Task: estimate the rigid-ion Morse (force field) result for TiSn7O16 in C2.
Answer: mixing enthalpy with respect to Pbcn TiO₂ and Pbcn SnO₂ 2.520 meV/atom